DFT results

Zr<sub>2</sub>IrNiGe<sub>4</sub> in No. 6, uniaxial strain ∥ [001]: +1.5% | PBEsol | density of states within about 0.2 eV of the Fermi level 0.361 states/eV per atom | energy relative to the unstrained cell 1.497 meV/atom | uniaxial stress, positive in tension 1.812 GPa